Calculated properties

| Compound | Symmetry | Case | Theory | Remark | Result |
|---|---|---|---|---|---|
| Heusler Co$_{2}$MnGa | Fm-3m | Mo on the Mn site (Mo$_\text{Mn}$), site fraction 1/8 | r²SCAN | - | lattice constant a 5.703 Å; mean distance from the doped site to its 8 nearest neighbours 2.458 Å; change in volume per atom 1.361 % |
| Pb$_{2}$Sn$_{4}$SSe$_{5}$ | P1 | - | GGA-PBEsol | - | lattice constant a 4.213 Å; lattice constant b 7.298 Å; lattice constant c 11.16 Å |
| Fe$_{2}$SSe | P4mm | - | rVV10 | doubtful | lattice constant a 3.661 Å; lattice constant c 5.251 Å |
| MgSnSi$_{2}$O$_{7}$ | C2 | Ga on the Si site (Ga$_\text{Si}$), site fraction 1/6 | r²SCAN | - | lattice constant a 6.516 Å; lattice constant b 8.395 Å; lattice constant c 4.721 Å; mean distance from the doped site to its 4 nearest neighbours 1.848 Å; change in volume per atom 1.459 % |
| InGa6P7 | P1 | - | r²SCAN | - | lattice constant a 5.516 Å; lattice constant b 6.750 Å; lattice constant c 8.721 Å |
| A15 Ti$_{3}$Pt | - | Nb on the Ti site (Nb$_\text{Ti}$), site fraction 1/24 | r²SCAN | - | lattice constant a 5.029 Å; mean distance from the doped site to its 14 nearest neighbours 2.935 Å; change in volume per atom 0.382 % |
| KGaSb$_{4}$ | Pnma | Al on the Ga site (Al$_\text{Ga}$), site fraction 1/8 | r²SCAN | - | lattice constant a 10.54 Å; lattice constant b 4.242 Å; lattice constant c 17.98 Å; mean distance from the doped site to its 4 nearest neighbours 2.692 Å; change in volume per atom 0.123 % |
| SnZrBr$_{6}$ | C2/m | - | r2SCAN+D3(BJ) | - | lattice constant a 6.970 Å; lattice constant b 11.52 Å; lattice constant c 6.887 Å |